Calculated properties

Formula  System  Method  Remark  Result
low-density non-crystalline InGaZnO4 (mass density 5.24 g/cm³)  Ga atom (bonded to 4 O; 3.59 Å from the defect) at interstitial H (charge -1; as a hydroxyl; nearest metals Zn at 2.4 Å, Zn at 2.4 Å, Ga at 2.6 Å, In at 2.9 Å and In at 3.5 Å)  HSE06 on r2SCAN geometries  such values missed their lab check; a learned potential made the glass; it may ionize in a larger cell; metals trap two of the electrons, and in HSE06 such forms are almost never as stable as charge +1  ⁷¹Ga C_Q 22.2 MHz
amorphous In-Ga oxide (In:Ga = 1:1)  Ga atom (bonded to 4 O at 1.82 to 1.95 Å), defect-free, quenched sample 1  r²SCAN  such values missed their lab check; a learned potential made the glass  ⁷¹Ga C_Q -25.1 MHz; quadrupolar asymmetry parameter ηQ 0.77
amorphous In-Ga-Zn oxide (In:Ga:Zn = 1:2:1)  Ga atom (neighbours O at 1.81, 1.86 and 1.92 Å; H at 1.55 Å; nearest metal Zn at 2.99 Å; 1.55 Å from the defect) at an O vacancy holding one H (charge -1; as H on metal; the missing O was bonded to 3 In and 1 Ga; nearest metals Ga at 2.3 Å, In at 2.3 Å, In at 2.4 Å, In at 2.5 Å and Zn at 3.1 Å)  r²SCAN  such values missed their lab check; a learned potential made the glass; it may ionize in a larger cell; metals trap two of the electrons, and in HSE06 such forms are almost never as stable as charge +1; includes a lasting rearrangement of the glass  ⁷¹Ga C_Q 23.7 MHz; quadrupolar asymmetry parameter ηQ 0.82
non-crystalline Ga2O3  Ga atom (bonded to 5 O; 2.96 Å from the defect) at interstitial H (charge -1; as H on metal; nearest metals Ga at 1.6 Å, Ga at 2.4 Å, Ga at 2.6 Å, Ga at 2.9 Å and Ga at 2.9 Å)  r²SCAN  such values missed their lab check; a learned potential made the glass; the structure isn't a minimum in HSE06; usually not the lowest form at this charge  ⁷¹Ga C_Q 5.7 MHz; quadrupolar asymmetry parameter ηQ 0.87
amorphous Ga-Zn-O with Ga:Zn = 5:1  Ga atom (bonded to 5 O; 3.90 Å from the defect) at interstitial H (charge -1; as H on metal; nearest metals Ga at 1.5 Å, Ga at 1.8 Å, Ga at 3.0 Å, Ga at 3.1 Å and Ga at 3.2 Å)  HSE06 on r2SCAN geometries  such values missed their lab check; a learned potential made the glass; usually not the lowest form at this charge  ⁷¹Ga C_Q 13.7 MHz
amorphous In-Ga-Zn oxide (In:Ga:Zn = 3:1:2)  Ga atom (bonded to 4 O; 3.85 Å from the defect) at an O vacancy holding two H (charge 0; as two H on metals; the missing O was bonded to 2 In, 1 Ga and 1 Zn; nearest metals In at 2.1 Å, In at 2.1 Å, Ga at 2.3 Å, Zn at 2.8 Å and Ga at 3.3 Å)  r²SCAN  such values missed their lab check; a learned potential made the glass; includes a lasting rearrangement of the glass  ⁷¹Ga C_Q -12.7 MHz; quadrupolar asymmetry parameter ηQ 0.51
amorphous oxide with a metal composition of In:Ga:Zn = 4:1:1  Ga atom (bonded to 5 O; 3.16 Å from the defect) at an O vacancy holding one H (charge +1; as H on metal; the missing O was bonded to 3 In and 1 Ga; nearest metals In at 2.2 Å, In at 2.3 Å, Zn at 2.8 Å, In at 2.8 Å and Ga at 3.3 Å)  r²SCAN  such values missed their lab check; a learned potential made the glass; the sign means little, as η is near 1  ⁷¹Ga C_Q 6.4 MHz; quadrupolar asymmetry parameter ηQ 0.92
amorphous In-Ga-Zn oxide (In:Ga:Zn = 1:3:2)  Ga atom (bonded to 4 O; 2.98 Å from the defect) at interstitial H (charge -1; as a hydroxyl; nearest metals Ga at 2.3 Å, Zn at 2.5 Å, Ga at 2.8 Å, Zn at 2.8 Å and Ga at 2.9 Å)  LAK on r2SCAN geometries  such values missed their lab check; a learned potential made the glass; metals trap two of the electrons, and in HSE06 such forms are almost never as stable as charge +1  ⁷¹Ga C_Q 19.1 MHz
amorphous oxide with a metal composition of In:Ga:Zn = 3:2:1  Ga atom (bonded to 4 O at 1.84 to 1.90 Å) (the lower in coupling of 2 such), pristine structure from quench run 2  r2SCAN with semicore states  such values missed their lab check; a learned potential made the glass  ⁷¹Ga C_Q 20.7 MHz
amorphous oxide with a metal composition of In:Ga:Zn = 4:2:3  Ga atom (neighbours O at 1.87, 1.89, 1.93 and 1.94 Å; H at 1.81 Å; nearest metal In at 3.02 Å; 1.81 Å from the defect) at interstitial H (charge -1; as H on metal; nearest metals Ga at 1.8 Å, In at 1.8 Å, Zn at 2.5 Å, In at 2.8 Å and Ga at 2.8 Å)  HSE06 on r2SCAN geometries  such values missed their lab check; a learned potential made the glass; usually not the lowest form at this charge  ⁷¹Ga C_Q -12.7 MHz; quadrupolar asymmetry parameter ηQ 0.34
amorphous oxide with a metal composition of In:Ga:Zn = 1:1:4  Ga atom (bonded to 4 O; 3.86 Å from the defect) at an O vacancy holding one H (charge -1; as H on metal; the missing O was bonded to 1 In and 3 Zn; nearest metals Zn at 1.6 Å, Zn at 1.8 Å, In at 2.0 Å, Zn at 2.1 Å and Zn at 3.5 Å)  HSE06 on r2SCAN geometries  such values missed their lab check; a learned potential made the glass; it may ionize in a larger cell; metals trap two of the electrons, and in HSE06 such forms are almost never as stable as charge +1  ⁷¹Ga C_Q -16.1 MHz
amorphous oxide with a metal composition of In:Ga:Zn = 2:3:1  Ga atom (bonded to 4 O; 3.71 Å from the defect) at interstitial H (charge +1; as a hydroxyl; nearest metals Ga at 2.6 Å, In at 2.6 Å, Ga at 2.7 Å, In at 2.8 Å and In at 3.0 Å)  r²SCAN  such values missed their lab check; a learned potential made the glass  ⁷¹Ga C_Q 10.7 MHz; quadrupolar asymmetry parameter ηQ 0.69
amorphous In-Ga-O with In:Ga = 1:2  Ga atom (bonded to 5 O; 3.84 Å from the defect) at interstitial H (charge -1; as H on metal; nearest metals In at 1.9 Å, In at 1.9 Å, Ga at 2.7 Å, Ga at 2.8 Å and Ga at 3.3 Å)  r²SCAN  such values missed their lab check; a learned potential made the glass; usually not the lowest form at this charge  ⁷¹Ga C_Q -12.0 MHz; quadrupolar asymmetry parameter ηQ 0.73
amorphous oxide with a metal composition of In:Ga:Zn = 3:1:1  Ga atom (bonded to 5 O at 1.83 to 2.27 Å), pristine structure from quench run 1  HSE06 on r2SCAN geometries  such values missed their lab check; a learned potential made the glass  ⁷¹Ga C_Q 25.1 MHz
amorphous Ga-Zn-O with Ga:Zn = 1:2  Ga atom (bonded to 4 O; 3.66 Å from the defect) at an O vacancy holding one H (charge +1; as H on metal; the missing O was bonded to 2 Ga and 2 Zn; nearest metals Ga at 1.7 Å, Zn at 2.5 Å, Zn at 2.7 Å, Zn at 3.4 Å and Ga at 3.6 Å)  r²SCAN  such values missed their lab check; a learned potential made the glass; includes a lasting rearrangement of the glass  ⁷¹Ga C_Q 29.6 MHz; quadrupolar asymmetry parameter ηQ 0.84
amorphous In-Ga-O with In:Ga = 2:1  Ga atom (neighbours O at 1.83, 1.87 and 1.88 Å; H at 1.54 Å; nearest metal In at 3.22 Å; 1.54 Å from the defect) at interstitial H (charge -1; as H on metal; nearest metals Ga at 1.5 Å, Ga at 2.6 Å, Ga at 2.9 Å, In at 2.9 Å and In at 3.3 Å)  LAK on r2SCAN geometries  such values missed their lab check; a learned potential made the glass; usually not the lowest form at this charge; includes a lasting rearrangement of the glass; the sign means little, as η is near 1  ⁷¹Ga C_Q -22.5 MHz; quadrupolar asymmetry parameter ηQ 0.89
amorphous oxide with a metal composition of In:Ga:Zn = 2:2:1  Ga atom (bonded to 5 O; 3.87 Å from the defect) at interstitial H (charge -1; as H on metal; nearest metals Zn at 1.6 Å, In at 1.9 Å, In at 3.0 Å, Zn at 3.3 Å and Zn at 3.3 Å)  LAK on r2SCAN geometries  such values missed their lab check; a learned potential made the glass; usually not the lowest form at this charge; includes a lasting rearrangement of the glass  ⁷¹Ga C_Q 27.3 MHz
amorphous Ga-Zn-O with Ga:Zn = 1:1  Ga atom (bonded to 4 O; 3.85 Å from the defect) at interstitial H (charge -1; as H on metal; nearest metals Ga at 1.6 Å, Ga at 2.2 Å, Ga at 3.0 Å, Zn at 3.1 Å and Zn at 3.3 Å)  HSE06 on r2SCAN geometries  such values missed their lab check; a learned potential made the glass; usually not the lowest form at this charge  ⁷¹Ga C_Q -7.5 MHz
amorphous In-Ga-Zn oxide (In:Ga:Zn = 5:1:3)  Ga atom (bonded to 4 O; 2.84 Å from the defect) at interstitial H (charge +1; as a hydroxyl; nearest metals Zn at 2.3 Å, Zn at 2.6 Å, In at 2.6 Å, In at 2.6 Å and Ga at 2.8 Å)  LAK on r2SCAN geometries  such values missed their lab check; a learned potential made the glass; the sign means little, as η is near 1  ⁷¹Ga C_Q 19.5 MHz
amorphous Ga-Zn oxide (Ga:Zn = 2:1)  Ga atom (bonded to 4 O; 3.31 Å from the defect) at interstitial H (charge -1; as H on metal; nearest metals Ga at 1.6 Å, Ga at 2.1 Å, Ga at 2.9 Å, Zn at 3.1 Å and Zn at 3.2 Å)  HSE06 on r2SCAN geometries  such values missed their lab check; a learned potential made the glass; usually not the lowest form at this charge; includes a lasting rearrangement of the glass  ⁷¹Ga C_Q 17.2 MHz
amorphous In-Ga-O with In:Ga = 3:1  Ga atom (bonded to 4 O; 3.69 Å from the defect) at an O vacancy (charge +2; the missing O was bonded to 2 In and 1 Ga; nearest metals In at 2.1 Å, Ga at 2.4 Å, In at 2.8 Å, In at 3.1 Å and In at 3.5 Å)  LAK on r2SCAN geometries  such values missed their lab check; a learned potential made the glass; includes a lasting rearrangement of the glass; the sign means little, as η is near 1  ⁷¹Ga C_Q -11.9 MHz
amorphous oxide with a metal composition of In:Ga:Zn = 1:1:2  Ga atom (neighbours O at 1.85, 1.86, 1.87 and 1.90 Å; nearest metal Zn at 2.85 Å; 2.44 Å from the defect) at interstitial H (charge +1; as a hydroxyl; nearest metals Ga at 2.4 Å, Zn at 2.6 Å, Zn at 2.8 Å, Ga at 2.8 Å and In at 3.0 Å)  HSE06 on r2SCAN geometries  such values missed their lab check; a learned potential made the glass  ⁷¹Ga C_Q -19.1 MHz; quadrupolar asymmetry parameter ηQ 0.65
amorphous oxide with a metal composition of In:Ga:Zn = 2:1:2  Ga atom (bonded to 5 O at 1.82 to 2.25 Å), pristine structure from quench run 2  LAK on r2SCAN geometries  such values missed their lab check; a learned potential made the glass  ⁷¹Ga C_Q -16.5 MHz